DFT results

Task: estimate the r²SCAN result for gallium replacing silicon in Nb1 Ni1 Si1 (P4/nmm) (1 in 8).
Answer: density of states within about 0.4 eV of the Fermi level 0.676 states/eV per atom

Task: estimate the r²SCAN result for Hf2ZrV2Se10 (C2/m).
Answer: density of states within about 0.4 eV of the Fermi level 0.388 states/eV per atom, spin polarisation near the Fermi level 64.18 % and largest spin moment on one atom 1.475 μB

Q: What does HSE give for a neutral titanium monovacancy (next to 1 C and 5 N) in C3 N3 Ti5 V1 (Pm) (24-atom cell)?
A: The density of states within about 0.4 eV of the Fermi level is 0.197 states/eV per atom.

Q: What does rVV10 give for Nb1 Se1 Ti1 (P4/nmm)?
A: The density of states within about 0.4 eV of the Fermi level is 0.681 states/eV per atom.

Q: What does WC give for Ag1 Ni8 Pd1 Sr2 (P-6m2)?
A: The density of states within about 0.4 eV of the Fermi level is 1.200 states/eV per atom, the spin polarisation near the Fermi level is -48.46 % and the largest spin moment on one atom is 0.562 μB.

Task: estimate the GGA-PBEsol result for ruthenium replacing cobalt (next to 2 Co and 10 Cu) in Co2 Cu5 Pt1 (Cmmm) (1 in 8).
Answer: density of states within about 0.4 eV of the Fermi level 0.911 states/eV per atom, spin polarisation near the Fermi level -57.04 % and largest spin moment on one atom 1.641 μB

Q: What does GGA-PBEsol give for Al2 Cu4 In2 La3 (Fmm2)?
A: The density of states within about 0.4 eV of the Fermi level is 0.503 states/eV per atom and the energy of mixing from La3Cu4Al4 and La3Cu4In4 in the I-43m structure is 3.141 meV/atom.

Q: What does MN15-L give for Ta2NbMoB4 (Amm2)?
A: The density of states within about 0.4 eV of the Fermi level is 0.303 states/eV per atom.

Task: estimate the r²SCAN result for Al1 B4 Mn3 (Pmmm).
Answer: density of states within about 0.4 eV of the Fermi level 0.515 states/eV per atom and spin polarisation near the Fermi level 0.39 %

Q: What does r²SCAN give for a neutral indium monovacancy in Ag1 In4 Ni1 (P4/mmm) (24-atom cell)?
A: The density of states within about 0.4 eV of the Fermi level is 0.407 states/eV per atom.

Task: estimate the GGA-PBEsol result for phosphorus replacing arsenic in As1 Pt8 Sc2 (P4/mmm) (1 in 4).
Answer: density of states within about 0.4 eV of the Fermi level 0.409 states/eV per atom

Task: estimate the LDA result for Sr2AuZn3 (Imm2).
Answer: density of states within about 0.4 eV of the Fermi level 0.598 states/eV per atom